First-principles data

Compound  Space group  Theory  Electron effective mass for density of states calculations [mₑ]  Electron effective density of states (Nc) at 300 K [cm⁻³]  Energy separation to the next conduction band [eV]  Effective mass of a hole (m*_h) [mₑ]  m*_DOS,h [mₑ]  Hole effective density of states (Nv) at 300 K [cm⁻³]
CH3Cl3Te  P21/c  r²SCAN+rVV10  1.4  4.3e+19  0.10  3.2  3.6  1.7e+20